| Compound | Space group | Case | Theory | Remark | Result | observed |
|---|---|---|---|---|---|---|
| gaseous Rh(hfac) | - | name: (hexafluoroacetylacetonato)rhodium | binary-encounter-Bethe (BEB) theory on G0W0 levels//ωB97X-D3(BJ) | not checked against measurements; a ground state's spin is unsure | electron-impact ionization rate coefficient (Maxwellian electrons, kT = 2 eV) 5.3e-16 m³/s; electron-impact ionization rate coefficient (Maxwellian electrons, kT = 3 eV) 4e-15 m³/s; electron-impact ionization rate coefficient (Maxwellian electrons, kT = 5 eV) 2.6e-14 m³/s; electron-impact ionization rate coefficient (Maxwellian electrons, kT = 10 eV) 1.4e-13 m³/s | - |
| the reaction Ir(CH2CHCH2)(CO)3* → Ir(CH2CHCH)(CO)3* + H* on Ir(111) precovered with 5.6 NH per nm² | - | 1.61 nm² cell | harmonic transition-state theory on r2SCAN+rVV10//rev-vdW-DF2 | the same calculation in rev-vdW-DF2 missed its lab check on clean surfaces' barriers; the layer has a lower arrangement that the search missed; the barrier may be far too high, as the path may not begin at the reactant's lowest pose; the layer rearranges into a higher form than its reference, and a lower one may exist; the search may have missed a lower arrangement of the layer; may be too fast, as any rise to the separated fragments isn't counted | log10 of the reaction probability per collision from the gas (300 °C, if the layer doesn't block it) 0.0 | - |
| bilayer of BiTeI (Te-Bi-I from the bottom) on BiTeI (I-Bi-Te from the bottom) in AcB BaC stacking | - | stacking written from the bottom layer up, anion sites capitalized | r2SCAN+rVV10 | not checked against measurements | energy relative to AcB CbA stacking 94.94 meV per unit cell; interlayer spacing between the facing atomic planes 4.085 Å | - |
| amorphous oxide with a metal composition of In:Ga:Zn = 3:2:1 | - | In atom (with a share of the trapped electrons; neighbours O at 2.05, 2.09 and 2.23 Å; nearest metal Ga at 2.62 Å; 2.1 Å from the defect) at an O vacancy holding one H (charge -1; as H on metal; the missing O was bonded to 2 In, 1 Ga and 1 Zn; nearest metals Ga at 2.1 Å, In at 2.1 Å, Zn at 2.5 Å, In at 2.5 Å and In at 3.6 Å) | r2SCAN meta-GGA | not checked against measurements; a learned potential made the glass; metals trap two of the electrons, and in HSE06 such forms are almost never as stable as charge +1; includes a lasting rearrangement of the glass; without the cell's charged background, about 0.2 eV higher per unit of positive charge; with the core hole its sign may differ | initial-state In 1s binding-energy shift (relative to its element's mean in the defect-free film) 0.31 eV; initial-state In 1s binding-energy shift (relative to the same atom without the defect) 0.20 eV | - |
| cubic diamond (C) | - | substitutional Mg adjacent to substitutional O, lowest-energy structure taken separately for each charge | HSE06 hybrid DFT | - | relaxation volume (charge -1, Fermi level at the valence band top) 12.2 Å³; relaxation volume (charge -1, Fermi level at the conduction band bottom) 11.4 Å³; slope of the formation energy with tensile biaxial strain in the (001) plane (charge -1, Fermi level at the valence band top, minimum over orientations) -711 meV/%; slope of the formation energy with tensile biaxial strain in the (001) plane (charge -1, Fermi level at the valence band top, maximum over orientations) -470 meV/%; slope of the formation energy with tensile strain under uniaxial stress along [110] (charge -1, Fermi level at the valence band top, minimum over orientations) -425 meV/%; slope of the formation energy with tensile strain under uniaxial stress along [110] (charge -1, Fermi level at the valence band top, maximum over orientations) -219 meV/% | - |
| elementary step *H₂O → *OH + *H on Ru(0001) in the presence of 1.9 adsorbed MeCp per nm² | - | in-plane cell area 1.59 nm² | rev-vdW-DF2 | - | O-H distance in the transition state (breaking bond) 1.42 Å; magnitude of the transition state's imaginary frequency (rigid slab) 1160 cm-1; net Bader charge on the adsorbate in the transition state -0.40 e; zero-point correction to the forward barrier -0.20 eV | - |
| hexagonal La₂O₃ | - | Al-for-La substitution adjacent to a vacant O site, charge +1, spin 1/2, on the O site with 6 La at a mean 2.73 Å, about Cs symmetry, nucleus: La with 6 O at 2.32 to 2.70 Å, 4.15 Å from the atom with the most spin, mean of 2 alike | DD-PBE0 on HSE06 geometries | the isotropic part lacks core polarization | isotropic ¹³⁹La hyperfine coupling a 111 MHz; axial ¹³⁹La hyperfine coupling b (A∥ = a + 2b) 16.7 MHz | - |
| zinc blende InP | F4̄3m | Cr-for-In substitution, net spin moment: 3 μB for charge 0, 4 μB for charge -1 | DD-r2SCAN | - | transition level above valence band (0/-1) 0.94 eV; transition level below conduction band (0/-1) 0.54 eV | InP (F-43m): defect level above the valence band 0.96 eV (for Cr, deep acceptor), defect level below the conduction band 400 meV (for Cr, acceptor) |
| MoC | P-6m2 | Li on Mo's site | PBEsol on r2SCAN geometries | not checked against measurements | solution energy (against bulk Li and bulk Mo) 3.95 eV | - |
| AlClF₂* → AlF₂* + Cl* step on Al-terminated D0₂₃-ZrAl₃(110) | - | - | optB88-vdW//rev-vdW-DF2 | this method puts whole depositions too far uphill | reaction energy (each species adsorbed separately) 0.20 eV | - |
| reaction Rh(EtCp)(chd)* → Rh(EtCp)* + chd* on Rh(211) precovered with 7.9 O per nm² | - | 1.78 nm² cell, chd: 1,3-cyclohexadiene | harmonic transition-state theory on r2SCAN+rVV10//rev-vdW-DF2 | the same calculation in rev-vdW-DF2 missed its lab check on clean surfaces' barriers; the layer rearranges into a higher form than its reference, and a lower one may exist; an adsorbate's ring lies on the surface, and has nearly left its metal; the slab's lower magnetic state isn't used; may be too fast, as any rise to the separated fragments isn't counted | log10 of the forward rate constant in s⁻¹ (200 °C) 11.0; log10 of the forward rate constant in s⁻¹ (300 °C) 11.4; log10 of the forward rate constant in s⁻¹ (400 °C) 11.6 | - |
| neutral Ga–Sb bond hydrolysis in GaCl₂(H₂O)–SbH₂ (GaSb cluster model) in water | - | hydrolytic cleavage in neat water with 3 additional explicit waters | ωB97M-V/C-PCM//B3LYP-D4 | this method missed its lab check; no saddle was found, so a constrained structure stands in for it; includes the metal's uptake of water; the metal may hold too few waters | Gibbs energy of the second transition state relative to the separated reactants (Ga-Sb breaks, 25 °C) 55.9 kJ/mol | - |